Calculated properties

When MoNbSi2 (space group Imm2) (constrained to the NbMoAs2 lattice) is calculated with PBEsol, the resistivity at 300 K is 45.7 μΩ cm.
When Ca2HgO2Cl2 (space group C2/m) is calculated with LDA, the hole mass (harmonic mean over directions) is 2.646 m_e, the shear modulus (Hill average) is 22.30 GPa, the Young's modulus (Hill average) is 59.81 GPa, the Poisson's ratio (Hill average) is 0.341 and the longitudinal speed of sound in a polycrystal is 4.403 km/s.
When ordered Hf0.5Zr0.5SeTe (space group Cm) (-3% (100) biaxial strain) is calculated with optB88-vdW, the density of states within about 0.2 eV of the Fermi level is 0.237 states/eV per atom.
We ran HSE06 on ordered Mg0.75Zn0.25O (space group C2/m) (+0.8% (010) biaxial strain) and found that its computed band gap is 5.04 eV.
We ran r²SCAN on Pt2YBa (space group P4/mmm) (constrained to the CaYPt2 lattice) and found that its density of states within about 0.2 eV of the Fermi level is 0.365 states/eV per atom, its mean Fermi velocity is 6.854 10⁵ m/s, its Drude plasma energy (mean over directions) is 5.292 eV, its Drude plasma energy (in the basal plane) is 5.807 eV, its Drude plasma energy (along c) is 4.070 eV and its resistivity times mean free path, ρλ (mean over directions) is 14.38 10⁻¹⁶ Ω m².
We ran MN15-L on ScTlSe2 (space group P63/mmc) and found that its hole mass (harmonic mean over directions) is 0.292 m_e.
We ran PBEsol on Al3Pd2Fe (space group P-3m1) (remark: not the ground state) and found that its energy of mixing from FeAl and PdAl in the Pm-3m structure is 40.93 meV/atom, its Poisson's ratio (Hill average) is 0.318, its longitudinal speed of sound in a polycrystal is 5.858 km/s, its transverse speed of sound in a polycrystal is 3.024 km/s and its elastic Debye temperature is 425.6 K.
We ran PBEsol on zinc blende AlAs (space group F-43m) (uniaxial [110] strain of +3%) and found that its energy relative to the unstrained cell is 6.388 meV/atom and its uniaxial stress, positive in tension is 2.952 GPa.
We ran HSE06 on MgLaCuP2 (space group P3m1) and found that its computed smallest direct gap is 1.824 eV and its hole mass (harmonic mean over directions) is 0.349 m_e.
When In6CdZn2Y3 (space group C2/m) (uniaxial [010] strain of +1%) is calculated with PBEsol, the volume is 22.3 Å³/atom.
We ran HSE06 on Ga3Cd3As3SeS2 (space group Cm) (constrained to the Cd3Ga3Sb3SeS2 lattice) and found that its computed band gap is 0.48 eV.
We ran HSE06+D3(BJ) on HgP2 (space group P63/mmc) (remark: without LO-TO splitting) and found that its highest zone-center phonon is 560 cm-1.
When PbSn2ZnS4 (space group Cm) (+3% biaxial strain in the (100) plane, other dimensions held) is calculated with PBEsol (remark: doubtful), the static dielectric constant is 31.1.
When BiGa2Rh4V4Sb (space group I-4) is calculated with PBEsol, the elastic constant C33 is 217.8 GPa, the elastic constant C44 is 52.65 GPa, the Poisson's ratio (Hill average) is 0.363, the longitudinal speed of sound in a polycrystal is 5.094 km/s, the transverse speed of sound in a polycrystal is 2.359 km/s and the elastic Debye temperature is 307.0 K.
When PdPt3 (space group Pm-3m) is calculated with r2SCAN+SOC, the volume is 15.2 Å³/atom.
When SrGeSSe (space group P4/mmm) is calculated with r²SCAN (remark: without LO-TO splitting), the highest zone-center phonon is 274 cm-1.